bare tetragonal SrTiO3(001), TiO2-ended, after 5.0 O per nm² were each replaced by 2 Cl (cell area 1.21 nm²) was studied in HSE06//r²SCAN+rVV10 (remark: a rebuilt layer, which a real surface needn't reach), where its vacuum-referenced VBM of the slab's upper half equals -7.80 eV and its E_CBM − E_vac for the slab's top half equals -4.29 eV.
Within HSE06//r²SCAN+rVV10, GaN(10-10), with one NH2 on each top Ga and one H on each top N, after replacing 1.0 NH2 per nm² by Cl (0.99 nm² cell) is found to have a vacuum-referenced VBM of the slab's upper half of -6.32 eV and an E_CBM − E_vac for the slab's top half of -2.55 eV.
Within r²SCAN+rVV10, I-covered InP(110) at a coverage of 2.7 I atoms/nm², starting from the clean surface (cell area 1.47 nm²) (remark: a rebuilt layer, which a real surface needn't reach; this method missed its lab check on level shifts) is found to have a vacuum-referenced VBM of the slab's upper half of -5.94 eV and an E_CBM − E_vac for the slab's top half of -4.61 eV.